Calculated properties

BiSbSe3, sheet, +2.25% biaxial strain in its plane by DFT-LDA → CBM depth below vacuum 5.56 eV
Sn2OH2 in C2/m by rev-vdW-DF2 (remark: without LO-TO splitting) → top zone-centre optical mode 1202 cm^-1
LiBaNiF6 in P-31c by PBE+U → total magnetic moment per atom 0.33 Bohr magnetons per atom
ordered Sn0.25Si0.75O2 in C2 by DFT (r2SCAN) (remark: doubtful) → harmonic average of the effective mass of holes over crystal directions 4.825 mₑ
ordered Cd0.5Zn0.5O in P3m1 by BLYP → softest optical mode frequency at q = 0 (negative if unstable) 60.22 cm^-1
Ti in Fm-3m by rSCAN → N(E) within ~0.4 eV of EF 1.515 states/eV per atom
elpasolite Cs2LiYCl6 in Fm-3m, +2% uniaxial strain along [110], other dimensions held by optB88-vdW → energy difference ΔE with respect to the unstrained lattice 1.490 meV per atom, uniaxial stress σ (positive in tension) 0.814 GPa
CeMg in Pm-3m, uniaxially strained by +1.6% along [001] by DFT (PBE) → Fermi velocity averaged over the Fermi surface 0.957 10⁵ m/s, energy difference ΔE with respect to the unstrained lattice 0.712 meV per atom, uniaxial stress σ (positive in tension) 0.360 GPa
In4TeSe2S in P3m1, P3m1 order with 0% unlike pairs by PBE+D3(BJ) → mean atomic volume 30.0 Å³ per atom
InGaP2 in P-4m2, on the lattice of InGaAs2 by MACE-MPA-0 (machine-learned potential) → single-crystal elastic constant C44 37.09 GPa, Poisson's ratio νH in the Hill approximation 0.206, longitudinal sound velocity vl (polycrystalline) 4.561 km s⁻¹, transverse sound velocity vt of the polycrystalline aggregate 2.776 km s⁻¹, θD^el 305.2 K
ordered Mg0.25Zn0.75O in P3m1, ε_biax = -2% in the (0001) plane by rigid-ion Morse (force field) → mean atomic volume 11.6 Å³ per atom
SrAl4 in I4/mmm, ε_biax = +1.6% in the (100) plane by DFT (PBEsol) → c 11.38 angstrom, crystallographic density Dx 2.928 g/cm3, average nearest-neighbor distance 2.800 angstrom, smallest first-neighbour distance of strontium 3.389 angstrom, d_max from Sr to its first coordination shell 3.642 angstrom, lattice strain perpendicular to the (100) planes -1.440 % [experimental value: unstrained SrAl4 (tetragonal, I4/mmm): c = 11.1 Å; unstrained SrAl4 (I4/mmm): density = 2.948 g/cm³ (X-ray density)]
Ru3CN2 in Amm2 by AM05 → N(E) within ~0.2 eV of EF 0.657 states/eV per atom
Ba3PBi in P6_3/mmc by PET-OMat-S (machine-learned potential) → mean atomic volume 42.8 Å³ per atom
Ba3HfTi2O9 in Amm2 by revPBE (remark: doubtful: it includes the strain energy of another functional's geometry) → enthalpy of formation -2.94 eV atom⁻¹
Al2PAs in Cm by DFT (PBE) → harmonic average of the effective mass of holes over crystal directions 0.290 mₑ, modulus of rigidity (Hill average) 43.37 GPa, VRH Young's modulus 109.0 GPa, Poisson's ratio νH in the Hill approximation 0.257, empirically estimated Vickers hardness 6.549 GPa